MgZnMo2As4 (P-3m1) by DFT (r2SCAN) => E_f -0.3 eV atom⁻¹
CoGa2S4 (I-4), spins up-up-down by hybrid DFT (HSE06) => computed band-gap energy 2.9 eV
Sn4Ge4SeSTe6 (Pm), -2% biaxial strain in the (001) plane by hybrid DFT (HSE06) => computed lowest direct band-gap energy E_dir 0.346 eV, strain energy 5.174 meV/atom, average in-plane stress (σ_xx + σ_yy)/2 (tensile > 0) -1.605 GPa
SrAuAl2Ge (I4mm), at 0.5 GPa by mBEEF => average DOS within approximately ±0.2 eV of the Fermi level 0.250 states/eV per atom
Ga2Cr2Se5 (P-3m1) by rVV10 => Poisson's ratio (Voigt–Reuss–Hill average) 0.309
MoNb (Pm-3m), [110] axis strained by -3%, remaining dimensions unchanged by DFT-PBEsol => nearest-neighbor distance averaged over all atoms 2.709 Å, d_min(Nb–first shell) 2.709 Å, first-shell Nb bond distance (max.) 2.764 Å
C6Al2Cl10N2Te4 (P-1) by r2SCAN+D3(BJ) (remark: doubtful) => conduction-band effective mass 1.48 mₑ
TiPt2Al (P4/mmm), -3% biaxial strain in the (001) plane, other dimensions held by DFT (r2SCAN) => nearest-neighbor distance averaged over all atoms 2.626 Å, d_min(Al–first shell) 2.582 Å, first-shell Al bond distance (max.) 2.766 Å
Mg2CdAuZn4 (Pm) by PET-MAD-S 1.6 (machine-learned potential) (remark: without LO-TO splitting) => highest phonon wavenumber at q = 0 (without LO–TO splitting) 247 1/cm
Co4Ni3Ga (I4/mmm), +0.5% biaxial strain in the (001) plane by DFT-PBEsol => average DOS within approximately ±0.2 eV of the Fermi level 1.191 states/eV per atom, spin polarization near the Fermi level -66.08 %, largest local spin magnetic moment μ_spin 1.456 μB, strain energy 0.481 meV/atom, average in-plane stress (σ_xx + σ_yy)/2 (tensile > 0) 1.366 GPa
Co8NbW2Ti (P3m1) by DFT-PBEsol => E_f -0.1 eV atom⁻¹
CuAuAgIn (F-43m) by MACE-MPA-0 (machine-learned potential) => E_f 0.0 eV atom⁻¹